DFT results

formula & case & method & remark & result \\
\hline
reactant complex (RC) of the oxidative addition RhCl(CO)(g) + Cl2(g) → RhCl3(CO)(g) & S = 1 & ωB97X-D3(BJ) & - & length of the chlorine–chlorine bond that breaks during the reaction 1.99 Å; Mayer BO for the Cl-Cl bond that undergoes cleavage 1.06; r(Rh–Cl) for the shorter of the bonds formed in the reaction 2.64 Å; Mayer BO of the shorter Rh-Cl bond created by the reaction 0.27; Rh–Cl bond length (longer bond formed by the reaction) 3.93 Å; Mayer bond order (MBO) of the longer Rh–Cl bond made in the reaction 0.03 \\
product complex of the gas-phase ligand exchange Cu(dmap)2 + Zn(C2H5)2 → Cu(C2H5)(dmap) + Zn(C2H5)(dmap) & doublet; dmap: 1-dimethylamino-2-propoxide & PW6B95-D3(BJ)//ωB97X-D3(BJ) & not checked against measurements & 298 K enthalpy referenced to the isolated reactants -114.9 kJ/mol \\